Simulation summary

| formula | system | method | remark | edge a of its 12-atom cell [Å] | edge b of its 12-atom cell [Å] | edge c of its 12-atom cell [Å] |
|---|---|---|---|---|---|---|
| bulk tetragonal (P42/nmc) HfO2 | clamped to the polar phase's lattice in its (100) plane, pseudocubic indices, fourfold axis in the plane along the polar phase's long axis | r2SCAN+rVV10 | not checked against measurements | 5.221 | 5.012 | 5.038 |